DFT results

[ωB97M-V//r²SCAN+rVV10] EtSH adsorbed on α-cristobalite SiO2(101) with 2.4 OSiMe3 and 2.4 OH per nm², molecularly adsorbed at 0.61 per nm² (remark: not checked against measurements; one of several forms of this termination): adsorbate binding energy E_b (more negative = stronger binding) = -0.55 eV
[vdW-DF2] Br adatom on clean Mo(110), coverage of 0.89 nm⁻² (remark: the same calculation in r2SCAN+rVV10 missed its lab check): adsorbate binding energy E_b (more negative = stronger binding) = -3.50 eV, adsorption energy per half Br2 molecule consumed, free Br2 as reference = -2.45 eV
[rev-vdW-DF2//r²SCAN+rVV10] CF3/α-Al2O3(0001) adsorption system, fluorinated surface with 15.3 bridging fluorine atoms/nm², molecularly adsorbed at 0.73 per nm² (remark: not checked against measurements): adsorbate binding energy E_b (more negative = stronger binding) = -0.14 eV
[rev-vdW-DF2] GaCl3 adsorbed on the clean Si-Co-Si-terminated CoSi2(111) surface, molecularly adsorbed at 0.91 per nm² (remark: not checked against measurements; partly dissociated, with a bond stretched by over 18%; counts from the monomer, though the vapour can be largely dimers; at best metastable, as a reacted form is lower in r2SCAN+rVV10): adsorbate binding energy E_b (more negative = stronger binding) = -1.99 eV
[HSE06-D3//r²SCAN+rVV10] HfCp(NMe2)3 adsorbed on fluorinated wurtzite ZnO(10-10), with 11.9 F per nm², molecularly adsorbed at 0.50 per nm² (remark: not checked against measurements; the surface is metastable, as it has a lower form; a bond of the surface opens): adsorbate binding energy E_b (more negative = stronger binding) = -2.41 eV
[RPBE-D3//r²SCAN+rVV10] HCl adsorbed on hydroxylated bixbyite Y2O3(111), with 3.1 bridging OH per nm², coverage 0.52 per nm², intact (remark: not checked against measurements; at best metastable, as a reacted form is lower in r2SCAN+rVV10): adsorbate binding energy E_b (more negative = stronger binding) = -0.23 eV
[r²SCAN+rVV10] AlMe3 adsorbed on hydroxylated monoclinic HfO2(-111), with 2.3 terminal OH and 2.3 bridging OH per nm², coverage 0.76 per nm², intact (remark: not checked against measurements; counts from the monomer, though the vapour can be largely dimers): adsorbate binding energy E_b (more negative = stronger binding) = -2.17 eV
[rev-vdW-DF2] octafluorocyclobutane adsorbed on TiN(111), with a full layer of O in the places of the next N, molecularly adsorbed at 1.08 per nm² (remark: not checked against measurements; an idealized termination): adsorbate binding energy E_b (more negative = stronger binding) = -0.30 eV
[RPBE//rev-vdW-DF2] O-precovered Rh(111) (10.2 O per nm²) with adsorbed Rh(CH2CHCH2)3, lateral cell area: 1.57 nm² (remark: the same calculation in rev-vdW-DF2 missed its lab check on clean surfaces): adsorption energy ΔE_ads (exothermic negative) = 0.53 eV
[optB88-vdW//rev-vdW-DF2] adsorbed NH3 on the Al-terminated γ-TiAl(110) surface (remark: the same calculation in rev-vdW-DF2 missed its lab check): adsorption energy ΔE_ads (exothermic negative) = -0.88 eV
[HSE06-D3//r²SCAN+rVV10] benzotriazole adsorbed on 4H-SiC(0001), with one OH on each top Si atom, molecularly adsorbed at 1.02 per nm² (remark: not checked against measurements; an idealized termination): adsorbate binding energy E_b (more negative = stronger binding) = -0.71 eV
[ωB97M-V//r²SCAN+rVV10] hexafluoroacetylacetone (enol) adsorbed on bare amorphous InGaZnO4, coverage 0.86 per nm², intact (remark: not checked against measurements; one small patch, and a learned potential made the glass; at best metastable, as a reacted form is lower in r2SCAN+rVV10; a bond of the surface opens): adsorbate binding energy E_b (more negative = stronger binding) = -2.32 eV
[ωB97M-V//r²SCAN+rVV10] CH3F adsorbed on the hydrogen-terminated Si0.5Ge0.5(100) surface with a (2×1) dimer reconstruction and a single H on each dimer atom, molecularly adsorbed at 0.82 per nm² (remark: not checked against measurements; one random arrangement of the alloy): adsorbate binding energy E_b (more negative = stronger binding) = -0.28 eV
[r²SCAN+rVV10] HNEtMe adsorbed on bare W(110), molecularly adsorbed at 0.88 per nm² (remark: this method missed its lab check): adsorbate binding energy E_b (more negative = stronger binding) = -1.57 eV
[vdW-DF2] atomic Cl adsorbed on bare tetragonal W2N(001), of the β-Mo2N type, coverage of 0.68 nm⁻² (remark: the same calculation in r2SCAN+rVV10 missed its lab check; the surface is metastable, as it has a lower form): adsorbate binding energy E_b (more negative = stronger binding) = -3.92 eV, adsorption energy per half Cl2 molecule consumed, free Cl2 as reference = -2.78 eV
[r²SCAN+rVV10] iPrOH adsorbed on Si(100)-(2×1), with one H on each dimer atom, coverage 0.85 per nm², intact (remark: not checked against measurements): adsorbate binding energy E_b (more negative = stronger binding) = -0.35 eV